crystal & case & functional & remark & result \\
\hline
amorphous HfO2 with 6.7 OH per nm² & reaction O-H* + Hf(MeCp)2Me2 → O-Hf(MeCp)2Me* + CH4 (Hf(MeCp)2Me2 = dimethylbis(methylcyclopentadienyl)hafnium) at a full inhibitor layer of acetic acid (bound by AcOH + OH* → C2H3O2* + H2O; 6.7 per nm²), less one molecule per cell,, 1.19 nm² cell, gas at 10 Pa & transition-state theory on optB88-vdW//r2SCAN+rVV10 & not checked against measurements; a surface atom is drawn up, over an unknown barrier; one patch of a glass that a learned potential made; with estimated vibrations & E_A (Arrhenius) for volatile product desorption at 250 °C 0.02 eV; decadic logarithm of the rate constant for release of the gaseous product from the surface in s⁻¹ at 250 °C 12.7 \\
bare TiN(100) & reaction C5H7O2* + H2O → Hacac + OH* at a full inhibitor layer of acetylacetone (enol) (bound by Hacac → C5H7O2* + ½ H2; 3.4 per nm²), 1.78 nm² cell, gas at 10 Pa & transition-state theory on rev-vdW-DF2//r2SCAN+rVV10 & r2SCAN+rVV10 missed its lab check on layers' densities and losses & E_A (Arrhenius) for volatile product desorption at 250 °C 0.72 eV; decadic logarithm of the rate constant for release of the gaseous product from the surface in s⁻¹ at 250 °C 12.6 \\
OH-terminated amorphous TiO2 (4.1 OH nm⁻²) & reaction C4H12NOSi* + H* → C4H13NOSi at a full inhibitor layer of bis(dimethylamino)dimethylsilane (bound by SiMe2(NMe2)2 + H* → SiC4H12N* + C2H7N; 2.0 per nm²), 1.46 nm² surface unit cell & transition-state theory on HSE06-D3(BJ)//r2SCAN+rVV10 & r2SCAN+rVV10 missed its lab check on layers' densities and losses; one patch of a glass that a learned potential made & E_A (Arrhenius) for volatile product desorption at 250 °C 1.42 eV; decadic logarithm of the rate constant for release of the gaseous product from the surface in s⁻¹ at 250 °C 6.5 \\
non-crystalline SiO2 with 4.1 OH nm⁻², on which O-H* + MoO2Br2 → O-MoO2Br* + HBr has taken place & reaction MoO2Br* + H2 → MoHO2* + HBr, 1.45 nm² supercell, gas pressure 10 Pa & transition-state theory on r2SCAN+rVV10 & not checked against measurements; one patch of a glass that a learned potential made; the reference surface relaxed to a lower form; the slab has a lower form & E_A (Arrhenius) for volatile product desorption at 250 °C 0.27 eV; log10 of the prefactor of desorption of the gaseous product in s⁻¹ at 250 °C 15.1; decadic logarithm of the rate constant for release of the gaseous product from the surface in s⁻¹ at 250 °C 12.5 \\
OH-terminated amorphous Al2O3 (7.2 OH nm⁻²) & reaction [C5H7O2]* + Mo(C6H6)2 → [C5H7O2]Mo(C6H6)* + C6H6 at a full inhibitor layer of acetylacetone (enol) (bound by Hacac + OH* → C5H7O2* + H2O; 3.6 per nm²), less one molecule per cell,, 1.11 nm² supercell, gas pressure 10 Pa & transition-state theory on r2SCAN+rVV10 & not checked against measurements; one patch of a glass that a learned potential made; the slab has a lower form; with estimated vibrations & E_A (Arrhenius) for volatile product desorption at 250 °C 0.35 eV; log10 of the prefactor of desorption of the gaseous product in s⁻¹ at 250 °C 15.4; decadic logarithm of the rate constant for release of the gaseous product from the surface in s⁻¹ at 250 °C 12.1 \\
wurtzite CoO(0001) with 5.7 bridging OH per nm² (a model of cobalt's native oxide) & reaction Ru(EtCp)2 → C14H17Ru* + H* (by C-H scission, and then H2O leaves to the gas; Ru(EtCp)2 = bis(ethylcyclopentadienyl)ruthenium) at a full inhibitor layer of aniline (bound by aniline + OH* → C6H6N* + H2O; 3.6 per nm²), less one molecule per cell,, 1.40 nm² cell, gas at 10 Pa & transition-state theory on HSE06-D3(BJ)//r2SCAN+rVV10 & not checked against measurements; other bonds change too; the reference layer relaxed to a lower form; with estimated vibrations & E_A (Arrhenius) for volatile product desorption at 250 °C 1.24 eV; decadic logarithm of the rate constant for release of the gaseous product from the surface in s⁻¹ at 250 °C 5.2 \\
amorphous Si3N4 surface with 4.3 NH2 nm⁻² and 4.3 NH nm⁻² & reaction [C5H7O2]* + Ru(tmm)(CO)3 → [C5H7O2]Ru(tmm)(CO)2* + CO (Ru(tmm)(CO)3 = tricarbonyl(trimethylenemethane)ruthenium) at a full inhibitor layer of acetylacetone (enol) (bound by Hacac + NH2* → C5H7O2* + NH3; 3.4 per nm²), 1.16 nm² supercell, gas pressure 10 Pa & transition-state theory on HSE06-D3(BJ)//r2SCAN+rVV10 & not checked against measurements; its edge-sharing tetrahedra may be unusually reactive; one patch of a glass that a learned potential made; the slab has a lower form; with estimated vibrations & E_A (Arrhenius) for volatile product desorption at 250 °C 0.12 eV; decadic logarithm of the rate constant for release of the gaseous product from the surface in s⁻¹ at 250 °C 12.5 \\
bare Ru(0001) slab & reaction C4H9S* + H2 → BuSH + H* at a full inhibitor layer of butanethiol (bound by BuSH → C4H9S* + ½ H2; 5.7 per nm²), 1.57 nm² supercell, gas pressure 10 Pa & transition-state theory on r2SCAN+rVV10 & this method missed its lab check on layers' densities and losses & E_A (Arrhenius) for volatile product desorption at 250 °C 1.02 eV; log10 of the prefactor of desorption of the gaseous product in s⁻¹ at 250 °C 19.0; decadic logarithm of the rate constant for release of the gaseous product from the surface in s⁻¹ at 250 °C 9.1 \\
OH-terminated amorphous Ta2O5 (4.7 OH nm⁻²) & reaction [C4H12NSi]* + Ru(tmm)(CO)3 → [C4H12NSi]Ru(tmm)(CO)2* + CO (Ru(tmm)(CO)3 = tricarbonyl(trimethylenemethane)ruthenium) at a full inhibitor layer of bis(dimethylamino)dimethylsilane (bound by SiMe2(NMe2)2 + H* → SiC4H12N* + C2H7N; 3.1 per nm²), 1.27 nm² supercell, gas pressure 10 Pa & transition-state theory on rev-vdW-DF2//r2SCAN+rVV10 & not checked against measurements; one patch of a glass that a learned potential made; the slab has a lower form; with estimated vibrations & E_A (Arrhenius) for volatile product desorption at 250 °C 0.20 eV; decadic logarithm of the rate constant for release of the gaseous product from the surface in s⁻¹ at 250 °C 12.2 \\
hydroxylated m-ZrO2(-111) with 4.5 bridging OH/nm² & reaction OH* + aniline → NHPh* + H2O, 1.33 nm² supercell, gas pressure 10 Pa & transition-state theory on rev-vdW-DF2//r2SCAN+rVV10 & not checked against measurements & E_A (Arrhenius) for volatile product desorption at 250 °C 1.03 eV; decadic logarithm of the rate constant for release of the gaseous product from the surface in s⁻¹ at 250 °C 6.9 \\
bare Cu(111) slab & reaction CHO2* + H2O → HCOOH + OH* at a full inhibitor layer of HCOOH (bound by HCOOH → CHO2* + ½ H2; 6.7 per nm²), 1.48 nm² supercell, gas pressure 10 Pa & transition-state theory on r2SCAN+rVV10 & this method missed its lab check on layers' densities and losses & E_A (Arrhenius) for volatile product desorption at 250 °C 0.48 eV; log10 of the prefactor of desorption of the gaseous product in s⁻¹ at 250 °C 17.4; decadic logarithm of the rate constant for release of the gaseous product from the surface in s⁻¹ at 250 °C 12.7; log10 of the reaction probability per surface collision at 250 °C -2.3 \\
OH-terminated amorphous InGaZnO4 (6.9 OH nm⁻²) & reaction O-H* + Ru(EtCp)2 → O-Ru(EtCp)* + EtCpH (Ru(EtCp)2 = bis(ethylcyclopentadienyl)ruthenium), 1.16 nm² supercell, gas pressure 10 Pa & transition-state theory on HSE06-D3(BJ)//r2SCAN+rVV10 & not checked against measurements; one patch of a glass that a learned potential made; the slab has a lower form & E_A (Arrhenius) for volatile product desorption at 250 °C 1.49 eV; decadic logarithm of the rate constant for release of the gaseous product from the surface in s⁻¹ at 250 °C 5.0 \\
(0001) facet of wurtzite-type ZnO bearing 5.6 bridging hydroxyl (OH) groups per square nanometer & reaction OH* + BuSH → SBu* + H2O (BuSH = butanethiol), 1.08 nm² supercell, gas pressure 10 Pa & transition-state theory on optB88-vdW//r2SCAN+rVV10 & not checked against measurements; an upper limit; the polar slab has an unscreened field; with estimated vibrations & E_A (Arrhenius) for volatile product desorption at 250 °C 1.06 eV; decadic logarithm of the rate constant for release of the gaseous product from the surface in s⁻¹ at 250 °C 5.6 \\
Cu2O(100) with 5.6 bridging OH per nm² (a model of copper's native oxide) & reaction O-H* + MoCl5 → O-MoCl4* + HCl, 1.43 nm² cell, gas at 10 Pa & transition-state theory on optB88-vdW//r2SCAN+rVV10 & not checked against measurements & E_A (Arrhenius) for volatile product desorption at 250 °C 0.35 eV; decadic logarithm of the rate constant for release of the gaseous product from the surface in s⁻¹ at 250 °C 12.3 \\
bare Mo(110) slab & reaction [C5H13O2Si]* + Mo(CO)6 → [C5H13O2Si]Mo(CO)5* + CO at a full inhibitor layer of trimethoxy(propyl)silane (bound by Si(nPr)(OMe)3 → SiC5H13O2* + CH2O* + ½ H2; 2.0 per nm²), 1.54 nm² supercell, gas pressure 10 Pa & transition-state theory on optB88-vdW//r2SCAN+rVV10 & not checked against measurements; with estimated vibrations & E_A (Arrhenius) for volatile product desorption at 250 °C 1.88 eV; decadic logarithm of the rate constant for release of the gaseous product from the surface in s⁻¹ at 250 °C -0.5 \\